First-principles data

HSE06 run on Zn6TeSe5 [C2] (remark: doubtful: it includes the strain energy of another functional's geometry) finished: ΔH_mix relative to ZnTe (P6422) and ZnSe (P6422) = 14.13 meV per atom